Computed values

A Ga atom (bonded to 4 O at 1.78 to 1.87 Å) in a-In-Ga-O (cation ratio In:Ga = 1:2) (quenched structure 8, no defects) was studied in r2SCAN with semicore states (remark: such values missed their lab check; a learned potential made the glass; the sign means little, as η is near 1), where its ⁷¹Ga quadrupole coupling C_Q (eQV_zz/h) equals -19.4 MHz.

Within HSE06 on r2SCAN geometries, a Ga atom (bonded to 5 O; 2.87 Å from the defect) at an O vacancy holding two H (charge 0; as two H on metals; the missing O was bonded to 1 In, 1 Ga and 1 Zn; nearest metals Zn at 2.1 Å, Ga at 2.2 Å, In at 2.6 Å, Ga at 2.8 Å and Zn at 3.1 Å) in amorphous multicomponent oxide with In, Ga and Zn cations in a mole ratio of 1:4:1 (remark: such values missed their lab check; a learned potential made the glass) is found to have a ⁷¹Ga quadrupole coupling C_Q (eQV_zz/h) of 23.8 MHz.

Within HSE06 on r2SCAN geometries, a Ga atom (bonded to 5 O; 3.79 Å from the defect) at interstitial H (charge -1; as H on metal; nearest metals Zn at 1.6 Å, Zn at 1.8 Å, Zn at 2.9 Å, In at 3.3 Å and Ga at 3.5 Å) in amorphous multicomponent oxide with In, Ga and Zn cations in a mole ratio of 1:2:1 (remark: such values missed their lab check; a learned potential made the glass; usually not the lowest form at this charge; includes a lasting rearrangement of the glass) is found to have a ⁷¹Ga quadrupole coupling C_Q (eQV_zz/h) of 34.8 MHz.

Within r2SCAN, a Ga atom (bonded to 5 O; 3.48 Å from the defect) at an O vacancy with one H 2.1 Å away (charge -1; as H on metal; the missing O was bonded to 3 Ga; the metals nearest to the vacant site are Ga at 1.5 Å, Ga at 1.7 Å, Ga at 2.5 Å, Ga at 3.5 Å and Zn at 3.5 Å) in a-Ga-Zn-O (cation ratio Ga:Zn = 5:1) (remark: such values missed their lab check; a learned potential made the glass; metals trap two of the electrons) is found to have a ⁷¹Ga quadrupole coupling C_Q (eQV_zz/h) of 15.5 MHz and a quadrupolar asymmetry of 0.46.

Within r2SCAN, a Ga atom (bonded to 4 O; 3.35 Å from the defect) at an O vacancy holding one H (charge -1; as H on metal; the missing O was bonded to 3 Ga; nearest metals Ga at 1.5 Å, Ga at 1.8 Å, Ga at 2.2 Å, Ga at 3.3 Å and Ga at 3.4 Å) in amorphous form of Ga₂O₃ (remark: such values missed their lab check; a learned potential made the glass; metals trap two of the electrons) is found to have a ⁷¹Ga quadrupole coupling C_Q (eQV_zz/h) of -20.4 MHz and a quadrupolar asymmetry of 0.37.

Within LAK on r2SCAN geometries, a Ga atom (bonded to 4 O at 1.84 to 1.88 Å) in amorphous multicomponent oxide with In, Ga and Zn cations in a mole ratio of 1:3:2 (quenched structure 6, no defects) (remark: such values missed their lab check; a learned potential made the glass) is found to have a ⁷¹Ga quadrupole coupling C_Q (eQV_zz/h) of -10.7 MHz.

Within LAK on r2SCAN geometries, a Ga atom (bonded to 5 O at 1.88 to 1.98 Å) in amorphous multicomponent oxide with In, Ga and Zn cations in a mole ratio of 2:3:1 (quenched structure 4, no defects) (remark: such values missed their lab check; a learned potential made the glass) is found to have a ⁷¹Ga quadrupole coupling C_Q (eQV_zz/h) of 15.5 MHz.

A Ga atom (bonded to 4 O at 1.79 to 1.98 Å) in a-Ga-Zn-O (cation ratio Ga:Zn = 1:1) (quenched structure 5, no defects) was studied in LAK on r2SCAN geometries (remark: such values missed their lab check; a learned potential made the glass), where its ⁷¹Ga quadrupole coupling C_Q (eQV_zz/h) equals -25.6 MHz.

Within HSE06 on r2SCAN geometries, a Ga atom (bonded to 4 O; to 5 O without the defect; 2.35 Å from the defect) at an O vacancy (charge 0; the missing O was bonded to 2 In and 2 Ga; nearest metals Ga at 1.7 Å, In at 2.3 Å, Ga at 2.4 Å, In at 2.5 Å and Ga at 3.5 Å) in a-In-Ga-O (cation ratio In:Ga = 3:1) (remark: such values missed their lab check; a learned potential made the glass; the structure isn't a minimum in HSE06; it may ionize in a larger cell) is found to have a ⁷¹Ga quadrupole coupling C_Q (eQV_zz/h) of 16.6 MHz.

A Ga atom (bonded to 4 O; 3.14 Å from the defect) at an O vacancy (charge 0; the missing O was bonded to 1 In and 2 Ga; nearest metals In at 1.7 Å, Ga at 1.8 Å, Ga at 2.6 Å, Ga at 3.1 Å and In at 3.8 Å) in amorphous multicomponent oxide with In, Ga and Zn cations in a mole ratio of 3:2:1 was studied in LAK on r2SCAN geometries (remark: such values missed their lab check; a learned potential made the glass), where its ⁷¹Ga quadrupole coupling C_Q (eQV_zz/h) equals 17.2 MHz.

A Ga atom (bonded to 4 O and 1 H; to 4 O without the defect; 1.72 Å from the defect) at interstitial H (charge -1; as H on metal; nearest metals Ga at 1.6 Å, Ga at 1.7 Å, Ga at 2.7 Å, Ga at 3.1 Å and Ga at 3.1 Å) in a-In-Ga-O (cation ratio In:Ga = 1:5) was studied in LAK on r2SCAN geometries (remark: such values missed their lab check; a learned potential made the glass; usually not the lowest form at this charge), where its ⁷¹Ga quadrupole coupling C_Q (eQV_zz/h) equals -5.7 MHz.

A Ga atom (bonded to 4 O; 3.98 Å from the defect) at an O vacancy holding one H (charge -1; as H on metal; the missing O was bonded to 3 Ga; nearest metals Ga at 1.7 Å, Ga at 1.8 Å, Ga at 2.2 Å, Zn at 2.9 Å and Ga at 3.1 Å) in a-Ga-Zn-O (cation ratio Ga:Zn = 2:1) was studied in LAK on r2SCAN geometries (remark: such values missed their lab check; a learned potential made the glass; metals trap two of the electrons), where its ⁷¹Ga quadrupole coupling C_Q (eQV_zz/h) equals 15.3 MHz.

A Ga atom (bonded to 4 O; 3.91 Å from the defect) at an O vacancy with one H 4.1 Å away (charge -1; as H on metal; the missing O was bonded to 3 In and 1 Ga; the metals nearest to the vacant site are In at 1.6 Å, In at 1.7 Å, In at 2.5 Å, In at 3.3 Å and In at 3.4 Å) in amorphous multicomponent oxide with In, Ga and Zn cations in a mole ratio of 4:1:1 was studied in r2SCAN (remark: such values missed their lab check; a learned potential made the glass; it may ionize in a larger cell; metals trap two of the electrons, and in HSE06 such forms are almost never as stable as charge +1), where its ⁷¹Ga quadrupole coupling C_Q (eQV_zz/h) equals -12.2 MHz and its quadrupolar asymmetry equals 0.75.

A Ga atom (bonded to 4 O; 3.43 Å from the defect) at an O vacancy (charge +2; the missing O was bonded to 4 In; nearest metals In at 2.3 Å, In at 2.4 Å, In at 2.4 Å, Zn at 2.8 Å and In at 3.3 Å) in amorphous In-Ga-Zn oxide (In:Ga:Zn = 1:1:2) was studied in LAK on r2SCAN geometries (remark: such values missed their lab check; a learned potential made the glass; includes a lasting rearrangement of the glass; the sign means little, as η is near 1), where its ⁷¹Ga quadrupole coupling C_Q (eQV_zz/h) equals -21.7 MHz.

Within LAK on r2SCAN geometries, a Ga atom (bonded to 4 O; 3.16 Å from the defect) at an O vacancy (charge 0; the missing O was bonded to 2 In, 1 Ga and 1 Zn; nearest metals Ga at 1.4 Å, In at 2.0 Å, In at 2.2 Å, Zn at 2.6 Å and Ga at 3.2 Å) in amorphous multicomponent oxide with In, Ga and Zn cations in a mole ratio of 3:1:1 (remark: such values missed their lab check; a learned potential made the glass; it may ionize in a larger cell) is found to have a ⁷¹Ga quadrupole coupling C_Q (eQV_zz/h) of -12.4 MHz.

A Ga atom (bonded to 5 O; 3.87 Å from the defect) at an O vacancy holding one H (charge +1; as H on metal; the missing O was bonded to 2 In and 1 Zn; nearest metals In at 2.1 Å, Zn at 2.5 Å, Zn at 2.6 Å, In at 2.7 Å and Zn at 3.2 Å) in amorphous multicomponent oxide with In, Ga and Zn cations in a mole ratio of 2:1:2 was studied in LAK on r2SCAN geometries (remark: such values missed their lab check; a learned potential made the glass), where its ⁷¹Ga quadrupole coupling C_Q (eQV_zz/h) equals -18.6 MHz.

A Ga atom (neighbours O at 1.83, 1.86, 1.86 and 1.89 Å; nearest metal Ga at 3.16 Å; 3.61 Å from the defect) at interstitial H (charge +1; as a hydroxyl; nearest metals Ga at 2.5 Å, In at 2.7 Å, In at 2.7 Å, Ga at 2.8 Å and In at 3.1 Å) in a-In-Ga-O (cation ratio In:Ga = 1:1) was studied in r2SCAN (remark: such values missed their lab check; a learned potential made the glass), where its ⁷¹Ga quadrupole coupling C_Q (eQV_zz/h) equals -16.0 MHz and its quadrupolar asymmetry equals 0.63.

Within LAK on r2SCAN geometries, a Ga atom (bonded to 5 O; 3.73 Å from the defect) at interstitial H (charge +1; as a hydroxyl; nearest metals In at 2.6 Å, In at 2.6 Å, In at 2.7 Å, In at 2.7 Å and In at 2.8 Å) in amorphous multicomponent oxide with In, Ga and Zn cations in a mole ratio of 5:1:3 (remark: such values missed their lab check; a learned potential made the glass; the sign means little, as η is near 1) is found to have a ⁷¹Ga quadrupole coupling C_Q (eQV_zz/h) of 10.2 MHz.

Within r2SCAN with semicore states, a Ga atom (bonded to 4 O at 1.80 to 1.85 Å) in a-Ga-Zn-O (cation ratio Ga:Zn = 1:2) (quenched structure 7, no defects) (remark: such values missed their lab check; a learned potential made the glass) is found to have a ⁷¹Ga quadrupole coupling C_Q (eQV_zz/h) of 19.1 MHz.

A Ga atom (bonded to 4 O; 3.04 Å from the defect) at an O vacancy holding one H (charge +1; as H on metal; the missing O was bonded to 1 Ga and 3 Zn; nearest metals Zn at 1.6 Å, Ga at 2.3 Å, Zn at 2.5 Å, Ga at 3.0 Å and Zn at 3.2 Å) in amorphous multicomponent oxide with In, Ga and Zn cations in a mole ratio of 1:3:6 was studied in HSE06 on r2SCAN geometries (remark: such values missed their lab check; a learned potential made the glass), where its ⁷¹Ga quadrupole coupling C_Q (eQV_zz/h) equals -16.0 MHz.

A Ga atom (bonded to 4 O at 1.78 to 1.91 Å) in a-In-Ga-O (cation ratio In:Ga = 2:1) (quenched structure 7, no defects) was studied in LAK on r2SCAN geometries (remark: such values missed their lab check; a learned potential made the glass), where its ⁷¹Ga quadrupole coupling C_Q (eQV_zz/h) equals -23.7 MHz.

A Ga atom (bonded to 4 O at 1.84 to 1.90 Å) in amorphous multicomponent oxide with In, Ga and Zn cations in a mole ratio of 1:1:4 (quenched structure 6, no defects) was studied in LAK on r2SCAN geometries (remark: such values missed their lab check; a learned potential made the glass), where its ⁷¹Ga quadrupole coupling C_Q (eQV_zz/h) equals 16.2 MHz.